C15H10CdO6 (space group P2/c) was studied in r2SCAN+rVV10 shifted to the HSE06 gap, where its onset of direct absorption at 1 per μm equals 3.57 eV, its calculated onset above band gap equals 0.26 eV, its onset of direct absorption at 10 per μm equals 3.95 eV, its direct absorption at 589 nm equals 0.00 per μm and its efficiency of an ideal solar cell 0.5 μm thick by direct absorption equals 1.2 %.

Ag3F12La (space group R-3c) was studied in r2SCAN shifted to the HSE06 gap, where its onset of direct absorption at 1 per μm equals 3.61 eV, its calculated onset above band gap equals 0.03 eV, its onset of direct absorption at 10 per μm equals 3.76 eV, its direct absorption at 589 nm equals 0.00 per μm and its efficiency of an ideal solar cell 0.5 μm thick by direct absorption equals 0.8 %.

Within r2SCAN+U shifted to the HSE06 gap, CrF2MgO8P2V (space group P-1) is found to have an onset of direct absorption at 1 per μm of 3.76 eV, a calculated onset above band gap of 0.48 eV, an onset of direct absorption at 10 per μm of 3.81 eV, a direct absorption at 589 nm of 0.00 per μm and an efficiency of an ideal solar cell 0.5 μm thick by direct absorption of 0.6 %.

Within r2SCAN shifted to the HSE06 gap, calcium chromate(VI) (space group Cmcm) is found to have an onset of direct absorption at 1 per μm of 4.18 eV, a calculated onset above band gap of 0.01 eV, an onset of direct absorption at 10 per μm of 4.33 eV, a direct absorption at 589 nm of 0.00 per μm and an efficiency of an ideal solar cell 0.5 μm thick by direct absorption of 0.0 %.

Within r2SCAN+rVV10 shifted to the HSE06 gap, AsCl6Cs3 (space group P21/c) is found to have an onset of direct absorption at 1 per μm of 4.43 eV, a calculated onset above band gap of 0.03 eV, an onset of direct absorption at 10 per μm of 4.51 eV, a direct absorption at 589 nm of 0.00 per μm and an efficiency of an ideal solar cell 0.5 μm thick by direct absorption of 0.0 %.

C4H9CdCl3N2O (space group P21/c) was studied in r2SCAN+rVV10 shifted to the HSE06 gap, where its onset of direct absorption at 1 per μm equals 5.65 eV, its calculated onset above band gap equals 0.23 eV, its onset of direct absorption at 10 per μm equals 5.68 eV, its direct absorption at 589 nm equals 0.00 per μm and its efficiency of an ideal solar cell 0.5 μm thick by direct absorption equals 0.0 %.

Br6LiPuSr (space group P-31c) was studied in r2SCAN+rVV10 shifted to the HSE06 gap, where its onset of direct absorption at 1 per μm equals 5.20 eV, its calculated onset above band gap equals 1.77 eV, its onset of direct absorption at 10 per μm equals 5.90 eV, its direct absorption at 589 nm equals 0.00 per μm and its efficiency of an ideal solar cell 0.5 μm thick by direct absorption equals 0.2 %.

La2NiO4 (space group I4/mmm) was studied in r2SCAN+U shifted to the HSE06 gap, where its onset of direct absorption at 1 per μm equals 4.26 eV, its calculated onset above band gap equals 1.64 eV, its onset of direct absorption at 10 per μm equals 4.97 eV, its direct absorption at 589 nm equals 0.00 per μm and its efficiency of an ideal solar cell 0.5 μm thick by direct absorption equals 0.0 %.

Within r2SCAN shifted to the HSE06 gap, K3O8P2Y (space group P-3m1) is found to have an onset of direct absorption at 1 per μm of 7.02 eV, a calculated onset above band gap of 0.28 eV, an onset of direct absorption at 10 per μm of 7.52 eV, a direct absorption at 589 nm of 0.00 per μm and an efficiency of an ideal solar cell 0.5 μm thick by direct absorption of 0.0 %.

Within r2SCAN+U shifted to the HSE06 gap, Mn5O16Ti3 (space group Cm) is found to have an onset of direct absorption at 1 per μm of 3.38 eV, a calculated onset above band gap of 0.10 eV, an onset of direct absorption at 10 per μm of 3.70 eV, a direct absorption at 589 nm of 0.00 per μm and an efficiency of an ideal solar cell 0.5 μm thick by direct absorption of 1.7 %.

Within r2SCAN+rVV10 shifted to the HSE06 gap, C30H28N2O14Zn3 (space group P-1) is found to have an onset of direct absorption at 1 per μm of 3.69 eV, a calculated onset above band gap of 0.16 eV, an onset of direct absorption at 10 per μm of 4.39 eV, a direct absorption at 589 nm of 0.00 per μm and an efficiency of an ideal solar cell 0.5 μm thick by direct absorption of 0.4 %.

O14P2Pb3WZn3 (space group P321) was studied in r2SCAN shifted to the HSE06 gap, where its onset of direct absorption at 1 per μm equals 4.57 eV, its calculated onset above band gap equals 0.04 eV, its onset of direct absorption at 10 per μm equals 4.79 eV, its direct absorption at 589 nm equals 0.00 per μm and its efficiency of an ideal solar cell 0.5 μm thick by direct absorption equals 0.0 %.

Within r2SCAN shifted to the HSE06 gap, YGeF7 (space group P21) is found to have an onset of direct absorption at 1 per μm of 8.77 eV, a calculated onset above band gap of 0.18 eV, an onset of direct absorption at 10 per μm of 9.29 eV, a direct absorption at 589 nm of 0.00 per μm and an efficiency of an ideal solar cell 0.5 μm thick by direct absorption of 0.0 %.

C30H24CoN4O8 (space group P-1) was studied in r2SCAN+rVV10 shifted to the HSE06 gap, where its onset of direct absorption at 1 per μm equals 3.31 eV, its calculated onset above band gap equals 0.02 eV, its onset of direct absorption at 10 per μm equals 3.33 eV, its direct absorption at 589 nm equals 0.00 per μm and its efficiency of an ideal solar cell 0.5 μm thick by direct absorption equals 1.6 %.

C12H13N3O6 (space group P21) was studied in r2SCAN+rVV10 shifted to the HSE06 gap, where its onset of direct absorption at 1 per μm equals 3.18 eV, its calculated onset above band gap equals 0.07 eV, its onset of direct absorption at 10 per μm equals 3.20 eV, its direct absorption at 589 nm equals 0.00 per μm and its efficiency of an ideal solar cell 0.5 μm thick by direct absorption equals 2.8 %.

PaRb3S8 (space group I-42m) was studied in r2SCAN+rVV10 shifted to the HSE06 gap, where its onset of direct absorption at 1 per μm equals 2.79 eV, its calculated onset above band gap equals 0.10 eV, its onset of direct absorption at 10 per μm equals 2.92 eV, its direct absorption at 589 nm equals 0.00 per μm and its efficiency of an ideal solar cell 0.5 μm thick by direct absorption equals 7.1 %.

Within r2SCAN shifted to the HSE06 gap, CuO6Se2Zn (space group P21/c) is found to have an onset of direct absorption at 1 per μm of 3.48 eV, a calculated onset above band gap of 0.18 eV, an onset of direct absorption at 10 per μm of 4.01 eV, a direct absorption at 589 nm of 0.00 per μm and an efficiency of an ideal solar cell 0.5 μm thick by direct absorption of 1.2 %.

Within r2SCAN+U shifted to the HSE06 gap, KMnO8S2 (space group C2/m) is found to have an onset of direct absorption at 1 per μm of 3.04 eV, a calculated onset above band gap of 0.04 eV, an onset of direct absorption at 10 per μm of 3.73 eV, a direct absorption at 589 nm of 0.00 per μm and an efficiency of an ideal solar cell 0.5 μm thick by direct absorption of 3.1 %.

Within r2SCAN+rVV10 shifted to the HSE06 gap, Ga2TeS2 (space group I41md) is found to have an onset of direct absorption at 1 per μm of 3.18 eV, a calculated onset above band gap of 0.16 eV, an onset of direct absorption at 10 per μm of 3.42 eV, a direct absorption at 589 nm of 0.00 per μm and an efficiency of an ideal solar cell 0.5 μm thick by direct absorption of 2.8 %.

Within r2SCAN shifted to the HSE06 gap, NaO7Se2Sm (space group P21/c) (remark: 4f levels left out) is found to have an onset of direct absorption at 1 per μm of 5.65 eV, a calculated onset above band gap of 0.24 eV, an onset of direct absorption at 10 per μm of 6.19 eV, a direct absorption at 589 nm of 0.00 per μm and an efficiency of an ideal solar cell 0.5 μm thick by direct absorption of 0.0 %.

lithium ytterbium polyphosphate (space group C2/c) was studied in r2SCAN shifted to the HSE06 gap, where its onset of direct absorption at 1 per μm equals 4.99 eV, its calculated onset above band gap equals 0.04 eV, its onset of direct absorption at 10 per μm equals 11.65 eV, its direct absorption at 589 nm equals 0.00 per μm and its efficiency of an ideal solar cell 0.5 μm thick by direct absorption equals 0.0 %.

ThO2 (space group Pnma) was studied in r2SCAN shifted to the HSE06 gap, where its onset of direct absorption at 1 per μm equals 5.49 eV, its calculated onset above band gap equals 0.45 eV, its onset of direct absorption at 10 per μm equals 6.37 eV, its direct absorption at 589 nm equals 0.00 per μm and its efficiency of an ideal solar cell 0.5 μm thick by direct absorption equals 0.0 %.

Within r2SCAN+rVV10 shifted to the HSE06 gap, C8H8Cl3N3O4S2 (space group P-1) is found to have an onset of direct absorption at 1 per μm of 4.36 eV, a calculated onset above band gap of 0.04 eV, an onset of direct absorption at 10 per μm of 4.37 eV, a direct absorption at 589 nm of 0.00 per μm and an efficiency of an ideal solar cell 0.5 μm thick by direct absorption of 0.0 %.

Within r2SCAN shifted to the HSE06 gap, AcB3O6 (space group Ibam) is found to have an onset of direct absorption at 1 per μm of 7.86 eV, a calculated onset above band gap of 1.18 eV, an onset of direct absorption at 10 per μm of 8.51 eV, a direct absorption at 589 nm of 0.00 per μm and an efficiency of an ideal solar cell 0.5 μm thick by direct absorption of 0.0 %.